Calculations on CuRu4 in C2/m with DFT-r2SCAN yield a density of states within about 0.4 eV of the Fermi energy of 0.992 states/eV per atom.
Calculations on Ti₆AgAu in Pm3̄, cubic (1/1 superlattice) with AM05 yield a density of states within about 0.4 eV of the Fermi energy of 1.195 states/eV per atom.
Calculations on MnNiS₂ in P4̄m2, tetragonal with optPBE-vdW yield a density of states within about 0.4 eV of the Fermi energy of 0.756 states/eV per atom.
With mTASK, we obtain for Pb3NBi in P63/mmc a density of states within about 0.4 eV of the Fermi energy of 0.228 states/eV per atom.
Calculations on MnFeCo2Si2 in Pmc21 (1 + 1 superlattice) with DFT-r2SCAN yield a density of states within about 0.4 eV of the Fermi energy of 0.472 states/eV per atom, a spin polarization near the Fermi level of -46.32 % and a maximum spin magnetic moment on a single atom of 3.366 μ_B.
Calculations on L12 TiRh₃ with DFT-r2SCAN yield a density of states within about 0.4 eV of the Fermi energy of 0.846 states/eV per atom.
With DFT (LDA), we obtain for Sc2Zr3Ti3P4 in Pmn21 (2 + 2 superlattice) a density of states within about 0.4 eV of the Fermi energy of 0.709 states/eV per atom.
Calculations on CVMo in P3m1, trigonal (1/1 superlattice) with MS2 yield a density of states within about 0.4 eV of the Fermi energy of 0.488 states/eV per atom.
Calculations on TiSeS in Imma, orthorhombic (1/1 superlattice) with DFT (LDA) yield a density of states within about 0.4 eV of the Fermi energy of 0.305 states/eV per atom.
Calculations on ScTiCuAl3 in P3m1 (1 + 1 superlattice) with revTPSS yield a density of states within about 0.4 eV of the Fermi energy of 0.543 states/eV per atom.
With r2SCAN+SOC, we obtain for HfLi2Au2Hg in Cm a density of states within about 0.4 eV of the Fermi energy of 0.368 states/eV per atom.
With DFT (LDA), we obtain for ZrTiTa₂V₄Ge₄ in Pmm2, orthorhombic (2/2 superlattice) a density of states within about 0.4 eV of the Fermi energy of 0.536 states/eV per atom.
Calculations on CuNi in P3̄m1, trigonal (4/4 superlattice) with DFT-PBEsol yield a density of states within about 0.4 eV of the Fermi energy of 1.016 states/eV per atom, a spin polarization near the Fermi level of -49.47 % and a maximum spin magnetic moment on a single atom of 0.639 μ_B.
With HSE06+D3(BJ), we obtain for TaNbSe₂S₂ in Pm, monoclinic (2/2 superlattice) (remark: doubtful: this method may have relaxed the cell to another structure than the given one) a density of states within about 0.4 eV of the Fermi energy of 0.380 states/eV per atom.
Calculations on La₂Lu₂Si₂O in I4/mmm, tetragonal with HSE12s yield a density of states within about 0.4 eV of the Fermi energy of 0.626 states/eV per atom.
With DFT-PBEsol, we obtain for NbRuO₄ in Cmmm, orthorhombic (1/1 superlattice) a density of states within about 0.4 eV of the Fermi energy of 0.698 states/eV per atom.
Calculations on WB2 in R-3m with HISS yield a density of states within about 0.4 eV of the Fermi energy of 0.112 states/eV per atom.
With rev-vdW-DF2, we obtain for 1T-NbTe₂ in P3̄m1, trigonal a density of states within about 0.4 eV of the Fermi energy of 0.619 states/eV per atom.
With DFT-HSE06, we obtain for YNi in P6₃/mmc, hexagonal a density of states within about 0.4 eV of the Fermi energy of 0.410 states/eV per atom.
With DFT-r2SCAN, we obtain for TiRhCu₂Ni₂ in P4̄m2, tetragonal (2/2 superlattice) (remark: doubtful: the average over energy may be far from the value at the Fermi level itself, and can even change the other way) a density of states within about 0.4 eV of the Fermi energy of 0.835 states/eV per atom.
Calculations on VPd₂ in Immm, orthorhombic with vdW-DF-cx yield a density of states within about 0.4 eV of the Fermi energy of 0.847 states/eV per atom.
Calculations on Co₁₀CuPd in P6̄m2, hexagonal (1/1 superlattice) with mBEEF yield a density of states within about 0.4 eV of the Fermi energy of 0.744 states/eV per atom, a spin polarization near the Fermi level of -63.41 % and a maximum spin magnetic moment on a single atom of 1.864 μ_B.
Calculations on Nb₂Co₃Ge in P6₃/mmc, hexagonal with WC yield a density of states within about 0.4 eV of the Fermi energy of 1.196 states/eV per atom.
With DFT-PBEsol, we obtain for TiWRu6Al4 in Pmma (2 + 2 superlattice) a density of states within about 0.4 eV of the Fermi energy of 0.498 states/eV per atom.
Calculations on HfTe₂ in P6₃mc, hexagonal with DFT-r2SCAN yield a density of states within about 0.4 eV of the Fermi energy of 0.202 states/eV per atom.
Calculations on β-Ti with MS-B86bl yield a density of states within about 0.4 eV of the Fermi energy of 2.256 states/eV per atom.
With DFT-HSE06, we obtain for Zr₃Ru₂Ir in P4/mmm, tetragonal a density of states within about 0.4 eV of the Fermi energy of 0.405 states/eV per atom.
With TASK, we obtain for ScCoB2 in Amm2 a density of states within about 0.4 eV of the Fermi energy of 0.567 states/eV per atom.
Calculations on Ir₄In₃Pb₃ in P2/m, monoclinic (1/1 superlattice) with OFR2 yield a density of states within about 0.4 eV of the Fermi energy of 0.449 states/eV per atom.
Calculations on TiO in P-62m with DFT-PBEsol yield a density of states within about 0.4 eV of the Fermi energy of 0.265 states/eV per atom.
With DFT-PBEsol, we obtain for ZrCuSiP in P4/nmm, tetragonal a density of states within about 0.4 eV of the Fermi energy of 0.193 states/eV per atom.
Calculations on FeCoPd₃ in R3m, rhombohedral with DFT-PBEsol yield a density of states within about 0.4 eV of the Fermi energy of 1.038 states/eV per atom, a spin polarization near the Fermi level of -60.68 % and a maximum spin magnetic moment on a single atom of 2.912 μ_B.